Computed values

B2GP-PLYP-D3(BJ)//ωB97X-D3(BJ) gives the gas-phase dissociative ionization e⁻ + HCO → CH + O⁺ + 2 e⁻ (remark: not checked against measurements) a thermodynamic energy threshold E_thr at 0 K of 21.90 eV. ωB97M-V//ωB97X-D3(BJ) predicts that the gas-phase ion-pair formation e⁻ + ZrMeCl → ZrCl⁺ + CH3⁻ + e⁻ (remark: not checked against measurements; a ground state's spin is unsure) has a thermodynamic energy threshold E_thr at 0 K of 9.59 eV. B2GP-PLYP-D3(BJ)//ωB97X-D3(BJ) gives the gas-phase dissociative ionization e⁻ + AlMe2Et → AlMe2⁺ + C2H5 + 2 e⁻ (remark: not checked against measurements) a thermodynamic energy threshold E_thr at 0 K of 9.30 eV. PBE0-D3(BJ)//ωB97X-D3(BJ) predicts that neutral loss of CO on electron ionization of gaseous MoBr(CO)3 (products: MoBr(CO)2⁺ + CO + 2 e⁻) (remark: not checked against measurements; a ground state's spin is unsure) has a thermodynamic energy threshold E_thr at 0 K of 9.84 eV. r2SCAN-D4//ωB97X-D3(BJ) predicts that dissociative electron capture by gaseous VO2Cl to give VOCl⁻ and atomic oxygen (remark: not checked against measurements) has a thermodynamic energy threshold E_thr at 0 K of 4.04 eV. r2SCAN-D4//ωB97X-D3(BJ) predicts that the gas-phase dissociative electron attachment e⁻ + InMe2(NCO) → InMe2 + NCO⁻ (remark: not checked against measurements) has a thermodynamic energy threshold E_thr at 0 K of 0.67 eV. r2SCAN-D4//ωB97X-D3(BJ) gives the MoHF4⁺ (rearranged) + F + 2e⁻ channel in the electron ionization of gas-phase MoHF5 (remark: not checked against measurements; lacks the spin-orbit correction) a thermodynamic energy threshold E_thr at 0 K of 13.40 eV. r2SCAN-D4//ωB97X-D3(BJ) gives the gas-phase dissociative electron attachment e⁻ + ZrF4(NHMe2) → ZrF3(NHMe2) + F⁻ (remark: not checked against measurements) a thermodynamic energy threshold E_thr at 0 K of 3.45 eV. r2SCAN-D4//ωB97X-D3(BJ) predicts that the gas-phase ion-pair formation e⁻ + Hguan → CH3CHNC(N(CH3)2)NHCH(CH3)2⁺ + CH3⁻ + e⁻ (parent molecule: N,N'-diisopropyl-N'',N''-dimethylguanidine) (remark: not checked against measurements) has a thermodynamic energy threshold E_thr at 0 K of 7.72 eV. r2SCAN-D4//ωB97X-D3(BJ) predicts that the gas-phase dissociative electron attachment e⁻ + GaMe3(PH3) → GaMe2(PH3) + CH3⁻ (remark: not checked against measurements) has a thermodynamic energy threshold E_thr at 0 K of 3.04 eV. r2SCAN-D4//ωB97X-D3(BJ) gives the gas-phase ion-pair formation e⁻ + BMeCl → BCl⁻ + CH3⁺ + e⁻ (remark: not checked against measurements) a thermodynamic energy threshold E_thr at 0 K of 12.94 eV. r2SCAN-D4//ωB97X-D3(BJ) predicts that dissociative ionization of gas-phase MoO3 by electron impact to give MoO2⁺ + O + 2e⁻ (remark: not checked against measurements) has a thermodynamic energy threshold E_thr at 0 K of 14.72 eV. PBE0-D3(BJ)//ωB97X-D3(BJ) predicts that the dissociative attachment process e + OsO3F2 → O⁻ + OsO2F2 in the gas phase (remark: not checked against measurements) has a thermodynamic energy threshold E_thr at 0 K of 2.05 eV. r2SCAN-D4//ωB97X-D3(BJ) gives the gas-phase dissociative ionization e⁻ + Hf(CH2tBu)Cl3 → Hf(CH2tBu)Cl2⁺ (rearranged) + Cl + 2 e⁻ (remark: not checked against measurements) a thermodynamic energy threshold E_thr at 0 K of 11.48 eV. ωB97M-V//ωB97X-D3(BJ) predicts that the gas-phase dissociative electron attachment e⁻ + CuCp(PH3) → CuCp⁻ + PH3 (remark: not checked against measurements; a structure keeps a stray imaginary mode) has a thermodynamic energy threshold E_thr at 0 K of 0.93 eV. ωB97M-V//ωB97X-D3(BJ) gives the gas-phase dissociative electron attachment e⁻ + MoO2(OH)2 → MoO(OH)2⁻ + O (remark: not checked against measurements) a thermodynamic energy threshold E_thr at 0 K of 5.00 eV. ωB97M-V//ωB97X-D3(BJ) gives dissociative ionization of gas-phase GeHI3 by electron impact to give GeI3⁺ + H + 2e⁻ (remark: not checked against measurements) a thermodynamic energy threshold E_thr at 0 K of 10.60 eV. r2SCAN-D4//ωB97X-D3(BJ) gives dissociative electron ionisation of an isolated MoO2F2 molecule giving neutral MoOF2, O⁺ and 2 outgoing electrons (remark: not checked against measurements) a thermodynamic energy threshold E_thr at 0 K of 20.37 eV. r2SCAN-D4//ωB97X-D3(BJ) gives the gas-phase ion-pair formation e⁻ + YHEt2 → YHEt⁺ (rearranged) + C2H5⁻ + e⁻ (remark: not checked against measurements) a thermodynamic energy threshold E_thr at 0 K of 8.58 eV. CCSD(T)//ωB97X-D3(BJ) predicts that dissociative electron attachment to gas-phase SeBr(NH2) forming NH2⁻ and SeBr (remark: not checked against measurements) has a thermodynamic energy threshold E_thr at 0 K of 1.79 eV. r2SCAN-D4//ωB97X-D3(BJ) predicts that the gas-phase dissociative electron attachment e⁻ + Nb(O)H3 → Nb(O)H2 + H⁻ (remark: not checked against measurements) has a thermodynamic energy threshold E_thr at 0 K of 2.20 eV. B2GP-PLYP-D3(BJ)//ωB97X-D3(BJ) gives the gas-phase dissociative electron attachment e⁻ + SbCl2(SMe) → SbCl2⁻ + SMe (remark: not checked against measurements; a ground state's spin is unsure) a thermodynamic energy threshold E_thr at 0 K of 0.71 eV. r2SCAN-D4//ωB97X-D3(BJ) predicts that dissociative electron ionisation of an isolated NOI molecule giving neutral NI, O⁺ and 2 outgoing electrons (remark: not checked against measurements) has a thermodynamic energy threshold E_thr at 0 K of 19.27 eV. ωB97M-V//ωB97X-D3(BJ) gives the H⁻ + P(SiH3)⁺ (rearranged) ion-pair channel of gas-phase PH(SiH3) under electron impact (remark: not checked against measurements) a thermodynamic energy threshold E_thr at 0 K of 10.40 eV. ωB97M-V//ωB97X-D3(BJ) gives the gas-phase dissociative ionization e⁻ + InCl(OMe) → InCl + OCH3⁺ (rearranged) + 2 e⁻ (remark: not checked against measurements) a thermodynamic energy threshold E_thr at 0 K of 8.15 eV. CCSD(T)//ωB97X-D3(BJ) predicts that dissociative electron ionisation of an isolated ZrH2Cl molecule giving neutral ZrHCl, H⁺ and 2 outgoing electrons (remark: not checked against measurements; a structure keeps a stray imaginary mode) has a thermodynamic energy threshold E_thr at 0 K of 16.77 eV. r2SCAN-D4//ωB97X-D3(BJ) gives the gas-phase dissociative ionization e⁻ + Ni(CO)3(N2) → Ni(CO)2(N2) + CO⁺ + 2 e⁻ (remark: not checked against measurements) a thermodynamic energy threshold E_thr at 0 K of 15.15 eV. B2GP-PLYP-D3(BJ)//ωB97X-D3(BJ) gives the gas-phase ion-pair formation e⁻ + NEtMe → MeN=CH2⁺ + CH3⁻ + e⁻ (parent molecule: ethylmethylaminyl radical) (remark: not checked against measurements) a thermodynamic energy threshold E_thr at 0 K of 9.99 eV. CCSD(T)//ωB97X-D3(BJ) predicts that the dissociative attachment process e + SnFBr → Br⁻ + SnF in the gas phase (remark: not checked against measurements) has a thermodynamic energy threshold E_thr at 0 K of 0.18 eV. B2GP-PLYP-D3(BJ)//ωB97X-D3(BJ) predicts that electron-impact ion-pair formation from gas-phase RuCl2(NH2) giving RuCl(NH2)⁺ and Cl⁻ (remark: not checked against measurements) has a thermodynamic energy threshold E_thr at 0 K of 8.21 eV. CCSD(T)//ωB97X-D3(BJ) gives the gas-phase dissociative ionization e⁻ + SeHPh → SeH + Ph⁺ + 2 e⁻ (remark: not checked against measurements) a thermodynamic energy threshold E_thr at 0 K of 11.41 eV. B2GP-PLYP-D3(BJ)//ωB97X-D3(BJ) gives the gas-phase dissociative ionization e⁻ + Ir(acac)2 → Ir(acac)⁺ + acac + 2 e⁻ (acac: acetylacetonato) (remark: not checked against measurements) a thermodynamic energy threshold E_thr at 0 K of 12.08 eV.